DFT results

silver bismuth oxide AgBiO2 in #11 by r²SCAN+rVV10 -> average electron effective mass 0.48 mₑ
europium niobium chloride EuNb6Cl18 in #148 by DFT-HSE06 -> calculated Eg 0.0 eV
MgV6O5F19 in #1 by DFT-HSE06 -> largest absolute integrated magnetization in any V atomic sphere 0.79 μB
lithium silver calcium fluoride Li2AgCaF8 in #12 by DFT-r2SCAN -> closest Li–F contact distance 1.88 Å, closest Ag–F contact distance 1.89 Å, closest Ca–F contact distance 2.18 Å
europium ruthenium oxide Eu5Ru2O12 in #12 by DFT-r2SCAN -> formation energy from the elements -2.5 eV atom⁻¹
Ca-Rh-Zn compound Ca2RhZn in #38 by DFT-r2SCAN -> Bader partial charge averaged over Ca sites 1.31 e, Bader partial charge averaged over Rh sites -1.80 e, Bader partial charge averaged over Zn sites -0.83 e
VRuP in P21/m, 99Ru Mössbauer spectrum by DFT-r2SCAN -> average Mössbauer isomer shift (IS) referenced to ruthenium metal -0.27 mm/s
BaPtBr4 in I-4m2 by r²SCAN+rVV10 -> formation energy relative to the convex hull 101 meV atom⁻¹, cohesive energy (E_coh) 3.71 eV atom⁻¹, mass per unit volume 5.03 g/cm^3, heat of formation with spin-orbit effects included -1.318 eV atom⁻¹
silver scandium tin selenide Ag3Sc2SnSe6 in #12 by DFT-r2SCAN -> closest Sc–Se contact distance 2.71 Å, closest Ag–Se contact distance 2.76 Å, closest Sn–Se contact distance 2.84 Å
strontium uranium oxide Sr3UO6 in #14 by DFT-r2SCAN -> stiffness coefficient c44 49.6 GPa, stiffness coefficient c55 43.3 GPa, stiffness coefficient c66 42.4 GPa, stiffness coefficient c15 -2.3 GPa, stiffness coefficient c25 -11.3 GPa, stiffness coefficient c35 14.2 GPa
MgNi10P3 in Fm-3m by DFT-r2SCAN -> closest Ni–P contact distance 2.14 Å, closest Mg–Ni contact distance 2.55 Å
La-Rh-Ga compound La2Rh3Ga2 in #63 by DFT-r2SCAN -> occupation n_4s per Ga atom 1.1, centre of gravity of the occupied Ga 4s states with respect to the Fermi energy -6.70 eV, occupation n_4p per Ga atom 2.0, centre of gravity of the occupied Ga 4p states with respect to the Fermi energy -2.99 eV
radium yttrium niobium oxide Ra2YNbO6 in #225 by DFT-r2SCAN -> calculated min. direct gap (incl. SOC) 3.51 eV
platinum tin sulfide PtSn3S8 in #166 by r²SCAN+rVV10 -> shear modulus G 23.8 GPa, elastic modulus (E) 58.9 GPa, Poisson coefficient 0.24, mass per unit volume 4.97 g/cm^3, bulk modulus −V(∂P/∂V) 25.6 GPa, universal elastic anisotropy index 6.7
Ca2O(OH)2 in #164 by r²SCAN+rVV10 -> electron eff. mass (ab plane) 0.53 mₑ, me*[001] 0.59 mₑ
La4CoRu in P21/c by DFT-r2SCAN -> total magnetic moment per atom 0.0 Bohr magnetons per atom
Ca2ScPt3Ge4 in P-4m2 by DFT-r2SCAN -> shear modulus G 29.3 GPa, elastic modulus (E) 80.4 GPa, Poisson coefficient 0.37, mass per unit volume 8.50 g/cm^3, bulk modulus −V(∂P/∂V) 102 GPa, universal elastic anisotropy index 0.33
lanthanum zinc nitride LaZn3N3 in #194 by DFT-r2SCAN -> ratio of bulk to shear moduli (K/G) 1.87, longitudinal wave speed cL 5.92 km/s, shear sound velocity 3.31 km/s, average sound velocity 3.68 km/s, TD 462 K, minimum lattice thermal conductivity κ_min 1.2 W/m-K
AlPO4 in #180 by r²SCAN shifted to the HSE06 gap -> direct-transition absorption onset at α = 1 × 10⁴ cm⁻¹ 9.18 eV, calculated E_onset − Eg 1.75 eV, direct-transition absorption onset at α = 10 × 10⁴ cm⁻¹ 9.58 eV, absorption coefficient at 589 nm from direct transitions 0.00 per μm, η_max of an ideal 0.5 μm thick solar cell (direct transitions only) 0.0 %
actinium neptunium sulfide Ac5Np2S12 in #12 by r²SCAN+rVV10 -> formation energy from the elements -2.2 eV atom⁻¹
YAgMo2O8 in C2/m by DFT-r2SCAN -> shear modulus G 36.0 GPa, elastic modulus (E) 97.3 GPa, Poisson coefficient 0.35, mass per unit volume 5.66 g/cm^3, bulk modulus −V(∂P/∂V) 108 GPa, universal elastic anisotropy index 1.5
Pd-Pt-In compound Pd3Pt2In in #11 by DFT-r2SCAN -> In-site Vzz 1.74 ×10²¹ V/m², asymmetry parameter of the electric field gradient at In 0.54, absolute value of the nuclear quadrupole coupling constant of indium 32.5 MHz, highest In NQR frequency 5.28 MHz
lanthanum gallium telluride La5Ga2Te2 in #64 by r²SCAN+rVV10 -> formation energy from the elements -1.1 eV atom⁻¹
Tl2TiSb2Se6 in #12 by r²SCAN+rVV10 -> formation energy from the elements -0.6 eV atom⁻¹